[hybrid DFT (HSE06)] Zr10Ga3Bi3 [P-62m], neutral Bi vacancy, 32-atom cell: average DOS within approximately ±0.4 eV of the Fermi level = 0.563 states/eV per atom
[PET-OMat-S (machine-learned potential)] SrCa4Ag2 [P21/m] (remark: without LO-TO splitting): maximum zone-center phonon frequency (no LO-TO splitting) = 221 cm^-1
[WC] trigonal Nb₂MoCN₂ [P3m1, #156], neutral carbon vacancy, relative to the pure elements, supercell of 24 atoms (remark: doubtful: it includes the strain energy of another functional's geometry): E_form = 2.9 eV
[r²SCAN+D3(BJ)-ATM] Sr2ZnO3 [C2/c], (001) surface, 11.8 Å film: surface energy γ = 1.2 J m⁻²